- gaseous Te(tBu)Cl⁺, doublet, cation of: (tert-butyl)chlorotellurium: ωB97X-D3(BJ) Te–C distance (center to ligand) 2.154 Å, Te-Cl internuclear distance 2.247 Å, angle between the Te–C and Te–Cl bonds 100 degrees
- anatase TiO2 with 3 P for Ti and 1 Li for Ti in 16 formula units, lowest arrangement found, stress-free, space group P1, the ideal anatase cell's axes a ≤ b: PBEsol on r2SCAN+rVV10 geometries (remark: this method missed its lab check) optical dielectric constant ε_opt (E ∥ a) 5.33, relative permittivity at optical frequencies for E ∥ b 5.18, high-frequency relative permittivity parallel to the c axis 4.93
- 4H-SiC (No. 186), P–P complex (P(C)–P(Si)), on a hexagonal C lattice site and a quasi-cubic Si lattice site, total spin moment 0 μB in the +2 charge state and 1 μB in the +1 charge state: r2SCAN + one-dimensional multiphonon theory with HSE06 coupling (remark: one charge is never the lowest (negative U); the pair isn't bound at some charges; other routes probably dominate; such values missed their lab check badly, and real capture can be far faster) direct nonradiative multiphonon hole capture cross section at T = 300 K, initial charge state +1 2.2e-22 cm²
- In-Zn-O in the amorphous phase (In:Zn at. ratio 5:1), 13 non-hydroxyl O atoms (those within 4 Å of the defect) at interstitial H (charge -1; as a hydroxyl; nearest metals Zn at 2.4 Å, Zn at 2.4 Å, Zn at 2.5 Å, In at 2.5 Å and In at 3.1 Å): r2SCAN meta-GGA (remark: not checked against measurements; a learned potential made the glass; metals trap two of the electrons, and in HSE06 such forms are almost never as stable as charge +1; includes a lasting rearrangement of the glass; without the cell's charged background, about 0.2 eV higher per unit of positive charge) mean initial-state ΔEB(O 1s) relative to the same atoms with no defect -0.16 eV